First-principles data

free-standing Hf0.5Zr0.5O2 slab (parent phase: polar orthorhombic Pca21, orientation: (111), cation layers: 5), polar axis c, Hf and Zr in alternate planes, with 4 HF taken up on each face per 45 Å² cell by r²SCAN+rVV10 (remark: not checked against measurements) -> average cation Bader charge in cation layer 1 (counted from the positive polar surface) 2.70 e, average cation Bader charge in cation layer 2 (counted from the positive polar surface) 2.67 e, average cation Bader charge in cation layer 3 (counted from the positive polar surface) 2.68 e, average cation Bader charge in cation layer 4 (counted from the positive polar surface) 2.67 e, average cation Bader charge in cation layer 5 (counted from the positive polar surface) 2.72 e
free-standing ZrO2 slab (parent phase: polar orthorhombic Pca21, orientation: (111), cation layers: 2), polar axis c, with 4 H2O taken up on each face and 1 × (H⁺ taken off on the positive face and H⁺ added on the negative face) per 46 Å² cell by r²SCAN+rVV10 (remark: not checked against measurements) -> average cation Bader charge in cation layer 1 (counted from the positive polar surface) 2.68 e, average cation Bader charge in cation layer 2 (counted from the positive polar surface) 2.68 e
free-standing (111) slab of monoclinic (P21/c) HfO2 with 5 cation layers, with 1 HF taken up on each face per 49 Å² cell by r²SCAN+rVV10 (remark: not checked against measurements) -> avg. cation Bader charge, cation layer no. 1 from surface, avg. of both faces 2.65 e, avg. cation Bader charge, cation layer no. 2 from surface, avg. of both faces 2.65 e, avg. cation Bader charge, cation layer no. 3 from surface, avg. of both faces 2.65 e
theta-Al2O3 (010) slab model (space group C2/m, 3 cation layers, no substrate), indexed on a 11.8 × 2.9 × 5.6 Å cell, bare by r²SCAN+rVV10 (remark: not checked against measurements; the film left that phase as it relaxed, and what it became depends on the search) -> avg. cation Bader charge, cation layer no. 1 from surface, avg. of both faces 2.49 e, avg. cation Bader charge, cation layer no. 2 from surface, avg. of both faces 2.50 e
isolated slab of 6 cation layers cleaved from bulk brookite TiO2 parallel to (001), indexed on a 9.2 × 5.4 × 5.1 Å cell, with 2 × (O replaced by NH) on each face per 50 Å² cell by r²SCAN+rVV10 (remark: not checked against measurements) -> avg. cation Bader charge, cation layer no. 1 from surface, avg. of both faces 2.24 e, avg. cation Bader charge, cation layer no. 2 from surface, avg. of both faces 2.32 e, avg. cation Bader charge, cation layer no. 3 from surface, avg. of both faces 2.35 e
2-cation-layer rutile (P42/mnm) SnO2(100) slab in vacuum, bare by r²SCAN+rVV10 (remark: not checked against measurements) -> avg. cation Bader charge, cation layer no. 1 from surface, avg. of both faces 2.44 e
free-standing wurtzite (P6_3mc) AlN(0001) slab with 4 cation layers, bare, faces named by its polarization as cut by r²SCAN+rVV10 (remark: not checked against measurements; the film left that phase as it relaxed, and what it became depends on the search) -> average cation Bader charge in cation layer 1 (counted from the positive polar surface) 2.41 e, average cation Bader charge in cation layer 2 (counted from the positive polar surface) 2.44 e, average cation Bader charge in cation layer 3 (counted from the positive polar surface) 2.44 e, average cation Bader charge in cation layer 4 (counted from the positive polar surface) 2.41 e